NaI(100) (Fm-3m) on Cu2ZnSiS4(110) (Pmn2_1) by r2SCAN+rVV10 => ideal work of separation 0.246 J/m2, closest atomic contact across the interface 2.75 Å, dipole potential step across the interface -0.359 eV
Ag(110) (Fm-3m) on top of Cu3AsS4(010) (Pmn2_1) by r2SCAN+rVV10 with HSE06 band edges (remark: this method failed a lab check: a barrier's change between two metals on one substrate) => n-type SBH 0.444 eV, p-type SBH 0.525 eV
Al(111) (Fm-3m) on top of AlSb(111)A (F-43m), lattice match 4 by r2SCAN+rVV10 with HSE06 band edges (remark: this method failed a lab check: a barrier's change between two metals on one substrate) => n-type SBH 1.11 eV, p-type SBH 0.443 eV
CaS(100) (Fm-3m) on La2SiO5(10-1) (P2_1/c) by r2SCAN+rVV10 => ideal work of separation 0.883 J/m2, closest atomic contact across the interface 2.25 Å, dipole potential step across the interface 0.225 eV
GaS(0001) (P6_3/mmc) on GdVO4(100) (I4_1/amd) by r2SCAN+rVV10 => ideal work of separation 0.333 J/m2, closest atomic contact across the interface 2.92 Å, dipole potential step across the interface -0.241 eV
MgF2(101) (P4_2/mnm)/WS2(0001) (P6_3/mmc) stack by r2SCAN+rVV10 with HSE06 band edges => hole barrier from MgF2 into WS2 -4.88 eV, electron barrier from WS2 into MgF2 3.25 eV
LiTa6C6F2 in Pmma by r2SCAN meta-GGA => formation energy per atom -1.17 eV per atom
MgBr2(0001) (P-3m1)/GaP(111)B (F-43m) stack by r2SCAN+rVV10 with HSE06 band edges => hole barrier from MgBr2 into GaP -3.59 eV, electron barrier from GaP into MgBr2 -0.342 eV